crystal	system	method	remark	result
amorphous InGaZnO4 (cooled at 270 K/ps)	O atom (bonded to 1 In, 1 Ga and 1 Zn; 4.00 Å from the defect) at interstitial H (charge -1; as a hydroxyl; nearest metals Zn at 2.5 Å, In at 2.7 Å, Ga at 2.9 Å, In at 3.0 Å and In at 3.0 Å)	r2SCAN	such values missed their lab check; a learned potential made the glass; it may ionize in a larger cell; metals trap two of the electrons, and in HSE06 such forms are almost never as stable as charge +1	electric quadrupole coupling constant C_Q of the O-17 nucleus 5.40 MHz; EFG tensor asymmetry 0.62
a-In–Ga–Zn–O with cation ratio In:Ga:Zn = 10:1:1	O atom (bonded to 3 In and 1 Zn; 2.77 Å from the defect) at an O vacancy holding two H (charge 0; as two H on metals; the missing O was bonded to 3 In and 1 Zn; nearest metals In at 2.1 Å, In at 2.2 Å, Zn at 2.3 Å, In at 3.1 Å and In at 3.2 Å)	HSE06 on r2SCAN geometries	such values missed their lab check; a learned potential made the glass	electric quadrupole coupling constant C_Q of the O-17 nucleus 3.92 MHz